Simulation summary

Q: What does PBE give for K1 Li1 Nb1 O6 Sb1 (R3)?
A: The electron effective mass m* is 0.49 m0.

Task: estimate the r2SCAN+rVV10 result for boron nitride (Fmm2) (uniaxial [100] strain of +2.4%).
Answer: electron effective mass m* 0.47 m0